With one-shot HSE06 on r2SCAN+rVV10 orbitals and geometries, we obtain for a Pca2_1 HfO₂ (011) slab in vacuum (8 cation layers) (c as the polar axis, biaxial strain of -1.5%, OH⁻/H⁺ adsorbed on the positive/negative polar surfaces, 1 each per 36 Å²) (remark: this method missed its lab check; sensitive to the arrangement of H; the k-mesh can miss a band edge) an IP (bulk VBM, P⁺ surface) of 8.08 eV and an IE from the bulk valence band edge (P⁻ face) of 7.12 eV. With one-shot HSE06 on r2SCAN+rVV10 orbitals and geometries, we obtain for an M-phase (P21/c) ZrO₂ (1̄01) film with 8 layers of metal ions and vacuum on both sides (per face and per 35 Å² cell: 2 O exchanged, each for 2 F) (remark: not checked against measurements; the k-mesh can miss a band edge) an average ionization potential of the two surfaces of 9.37 eV, an EA (average of both surfaces) of 3.87 eV and a theoretical energy band gap (counting any surface states) of 5.49 eV. Calculations on an unsupported (100) nanosheet of 5 cation layers taken from cubic rock-salt MgO (Fm-3m) (adsorbate-free) with r2SCAN+rVV10 (remark: not checked against measurements; the k-mesh can miss a band edge) yield an average ionization potential of the two surfaces of 5.47 eV, an EA (average of both surfaces) of 1.25 eV and a theoretical energy band gap (counting any surface states) of 4.22 eV. With HSE06 on r2SCAN+rVV10 geometries, we obtain for a Pca2_1 Hf₀.₅Zr₀.₅O₂ (011) slab in vacuum (8 cation layers) (polar axis c, Hf and Zr in alternate planes, at +1.5% biaxial strain, with 1 × (OH⁻ added on the positive face and H⁺ added on the negative face) per 39 Å² cell) (remark: not checked against measurements; sensitive to the arrangement of H; the k-mesh can miss a band edge) an IP of the P+ surface of 7.62 eV, an E_vac − E_VBM at the negative polar surface of 5.98 eV, an EA (positive polar face) of 3.02 eV, a depth of the conduction band minimum below the vacuum level of the negative polar face of 1.39 eV and a theoretical energy band gap (counting any surface states) of 4.60 eV. Calculations on an unsupported orthorhombic GeO₂(001) film (α-PbO₂ type, Pbcn, 8 cation layers) (clean slab, indexed to a 4.3 × 5.3 × 4.8 Å bulk cell) with one-shot HSE06 on r2SCAN+rVV10 orbitals and geometries (remark: this method missed its lab check; the k-mesh can miss a band edge) yield an average bulk-referenced IP of the two surfaces of 8.96 eV. Calculations on a freestanding (0001)-oriented α-Al₂O₃ (corundum structure, R3̄c) film 8 cation layers thick (hkl for a 4.8 × 4.8 × 13.0 Å cell, ε_biax = -2%, bare) with one-shot HSE06 on r2SCAN+rVV10 orbitals and geometries (remark: not checked against measurements; the k-mesh can miss a band edge) yield an average ionization potential of the two surfaces of 7.02 eV, an EA (average of both surfaces) of 1.14 eV and a theoretical energy band gap (counting any surface states) of 5.88 eV. With r2SCAN+rVV10, we obtain for a free-standing fluorite-type CeO₂ (Fm-3m) nanosheet with (110) faces and 8 cation layers (double-sided H₂O adsorption, 6 per side per 42 Å² cell) (remark: not checked against measurements; some molecules are loosely bound and turn easily; sensitive to the arrangement of H; the k-mesh can miss a band edge) an average ionization potential of the two surfaces of 7.06 eV, an EA (average of both surfaces) of 4.84 eV and a theoretical energy band gap (counting any surface states) of 2.23 eV. With one-shot HSE06 on r2SCAN+rVV10 orbitals and geometries, we obtain for a free-standing TiO₂(001) thin film (rutile, P42/mnm, 16 cation layers) (adsorbate-free) (remark: this method missed its lab check; the k-mesh can miss a band edge) an average bulk-referenced IP of the two surfaces of 6.64 eV. Calculations on a free-standing (-201) film of 6 cation layers cut from β (C2/m) Ga2O3 (indexed on a 12.2 × 3.0 × 5.8 Å cell, 2×1 cell, with 2 × (O replaced by NH) on each face per 45 Å² cell) with one-shot HSE06 on r2SCAN+rVV10 orbitals and geometries (remark: this method missed its lab check; sensitive to the arrangement of H; the k-mesh can miss a band edge) yield an average bulk-referenced IP of the two surfaces of 7.83 eV. With r2SCAN+rVV10, we obtain for an unsupported (110) nanosheet of 10 cation layers taken from cubic rock-salt GaN (Fm-3m) (adsorbate-free) (remark: the same calculation in HSE06 missed its lab check; it may have no barrier to the lower form; only metastable; the k-mesh can miss a band edge) an average bulk-referenced IP of the two surfaces of 5.28 eV. Calculations on a free-standing (0001) film of 12 cation layers cut from layered hexagonal (P63/mmc) AlN (indexed on a 3.3 × 3.3 × 4.1 Å cell, bare) with r2SCAN+rVV10 (remark: not checked against measurements; the k-mesh can miss a band edge) yield an average ionization potential of the two surfaces of 5.22 eV, an EA (average of both surfaces) of 1.51 eV and a theoretical energy band gap (counting any surface states) of 3.71 eV. Calculations on a freestanding (0001)-oriented α-Al₂O₃ (corundum structure, R3̄c) film 7 cation layers thick (indexed on a 4.8 × 4.8 × 13.0 Å cell, 2×2 cell, bare, doped with 1 Y for Al per 78 Å² cell, dopants in the outermost cation layer) with one-shot HSE06 on r2SCAN+rVV10 orbitals and geometries (remark: not checked against measurements; the k-mesh can miss a band edge) yield a vacuum level on the side nearer the dopants minus the valence band edge energy of 5.97 eV, an IP (far surface) of 7.34 eV, an electron affinity (EA) at the face closest to the dopants of 1.10 eV, an electron affinity (EA) at the face farther from the dopants of 2.47 eV and a theoretical energy band gap (counting any surface states) of 4.87 eV.